Compound; System; Method; Remark; Result
SiH3(NMe2) adsorbed on hydroxylated monoclinic HfO2(-111), with 2.3 terminal OH and 2.3 bridging OH per nm²; undissociated, 0.76 molecules/nm²; RPBE-D3//r2SCAN+rVV10; not checked against measurements; Ead (negative values indicate attraction to the surface) -0.95 eV
Al(N(CH3)2)2Cl adsorbed on Al-terminated θ-CuAl2(001); -; rev-vdW-DF2; this method missed its lab check; "adsorption energy, with more negative values meaning stronger binding -2.80 eV; formation energy referenced to solid Al and gas-phase CH4, NH3, HCl and H2 -0.61 eV"
Ni(EtCp)2 adsorbed on Ni/Si-terminated NiSi(111) precovered with 2.6 Si per nm²; supercell area of 1.54 nm²; r2SCAN+rVV10//rev-vdW-DF2; the same calculation in rev-vdW-DF2 missed its lab check on clean surfaces; "adsorption energy, with more negative values meaning stronger binding -1.76 eV; adsorption energy difference from the bare surface (positive if weaker) 0.26 eV"
HCl adsorbate on the clean (111) surface of aluminum; undissociated, 0.91 molecules/nm²; r2SCAN+rVV10; "this method missed its lab check; at best metastable, as a reacted form is lower in r2SCAN+rVV10"; Ead (negative values indicate attraction to the surface) -0.19 eV
SiF2I2 adsorbed on Si-terminated NiSi2(111); -; RPBE//rev-vdW-DF2; the same calculation in rev-vdW-DF2 missed its lab check; "adsorption energy, with more negative values meaning stronger binding 0.24 eV; formation energy referenced to gas-phase HF, SiH4, HI and H2 -3.13 eV"
CH3NH2 adsorbed on the Ir(111) surface; -; RPBE//rev-vdW-DF2; the same calculation in rev-vdW-DF2 missed its lab check; "adsorption energy, with more negative values meaning stronger binding -0.75 eV; formation energy taking CH4(g), NH3(g) and H2(g) as reference states 0.41 eV"
Si(OH)(OtBu)3 adsorbed on hydroxylated α-Al2O3(0001), with 15.3 bridging OH per nm²; undissociated, 0.73 molecules/nm²; ωB97M-V//r2SCAN+rVV10; not checked against measurements; Ead (negative values indicate attraction to the surface) -1.57 eV
SiPh(OMe)3 adsorbed on Mo(110), with half a layer of O in threefold hollows (2×1); undissociated, 0.55 molecules/nm²; r2SCAN+rVV10; not checked against measurements; Ead (negative values indicate attraction to the surface) -1.72 eV
SiH2(NHtBu)2 adsorbed on α-quartz SiO2(0001) with 9.7 geminal silanols per nm²; undissociated, 0.70 molecules/nm²; rev-vdW-DF2//r2SCAN+rVV10; the same calculation in r2SCAN+rVV10 missed its lab check; Ead (negative values indicate attraction to the surface) -0.81 eV
Ir(Me-amd)(CO)2 adsorbed on Al/Ir-terminated IrAl(110); Me-amd: N,N'-dimethylacetamidinate; RPBE//rev-vdW-DF2; the same calculation in rev-vdW-DF2 missed its lab check; "adsorption energy, with more negative values meaning stronger binding -0.93 eV; formation energy referenced to solid Ir and gas-phase CH4, NH3, H2O and H2 8.76 eV"
C2H6 on an initially clean TiO2(101) surface, anatase polymorph; undissociated, 0.86 molecules/nm²; rev-vdW-DF2//r2SCAN+rVV10; -; Ead (negative values indicate attraction to the surface) -0.26 eV
benzene adsorbed on W(110), with half a layer of O in threefold hollows (2×1); undissociated, 0.88 molecules/nm²; vdW-DF2; not checked against measurements; Ead (negative values indicate attraction to the surface) -0.53 eV
atomic I adsorbed on Si-terminated CoSi2(111) precovered with 6.3 I per nm²; supercell area of 1.12 nm²; rev-vdW-DF2; this method missed its lab check on clean surfaces; "adsorption energy, with more negative values meaning stronger binding -1.90 eV; adsorption energy difference from the bare surface (positive if weaker) 0.61 eV"
AlHCl2 on the Al-terminated (110) surface of Al3Ta; -; rev-vdW-DF2; this method missed its lab check; "adsorption energy, with more negative values meaning stronger binding -2.19 eV; ΔEf (vs. Al(s), HCl(g), H2(g)) -3.85 eV"
acetic acid adsorbed on hydroxylated wurtzite ZnO(10-10), with 3.0 terminal OH, 3.0 bridging OH and 3.0 H2O per nm²; undissociated, 0.75 molecules/nm²; rev-vdW-DF2//r2SCAN+rVV10; "not checked against measurements; at best metastable, as a reacted form is lower in r2SCAN+rVV10"; Ead (negative values indicate attraction to the surface) -0.77 eV
Me2AlCl adsorbed on the Si(100)-(2×1) surface with each dimer atom capped by one F; undissociated, 0.85 molecules/nm²; rev-vdW-DF2//r2SCAN+rVV10; "not checked against measurements; counts from the monomer, though the vapour can be largely dimers; at best metastable, as a reacted form is lower in r2SCAN+rVV10"; Ead (negative values indicate attraction to the surface) -0.77 eV